Computed values

[r²SCAN shifted to the HSE06 gap] RbNaNiAs2 in #63: calculated blueshift of the absorption onset from the bandgap = 0.60 eV, optical absorption edge at 10 μm⁻¹ (direct transitions only) = 2.17 eV, direct optical absorption coefficient α at λ = 589 nm = 4.7 per μm, ideal solar cell efficiency for a 0.5 μm thick absorber with direct absorption only = 16.9 %
[r²SCAN+rVV10 shifted to the HSE06 gap] C6H3ClN2O5 in #4: calculated blueshift of the absorption onset from the bandgap = 0.11 eV, optical absorption edge at 10 μm⁻¹ (direct transitions only) = 2.87 eV, direct optical absorption coefficient α at λ = 589 nm = 0.00 per μm, ideal solar cell efficiency for a 0.5 μm thick absorber with direct absorption only = 8.6 %
[r²SCAN shifted to the HSE06 gap with spin–orbit coupling] Na2Pb2InBr7 in #44: calculated blueshift of the absorption onset from the bandgap = 0.00 eV, optical absorption edge at 10 μm⁻¹ (direct transitions only) = 2.85 eV, direct optical absorption coefficient α at λ = 589 nm = 2.3 per μm, ideal solar cell efficiency for a 0.5 μm thick absorber with direct absorption only = 27.4 %
[r²SCAN+rVV10 shifted to the HSE06 gap] K2Li2CeSe4 in C2/m: calculated blueshift of the absorption onset from the bandgap = 0.38 eV, optical absorption edge at 10 μm⁻¹ (direct transitions only) = 2.35 eV, direct optical absorption coefficient α at λ = 589 nm = 0.048 per μm, ideal solar cell efficiency for a 0.5 μm thick absorber with direct absorption only = 14.8 %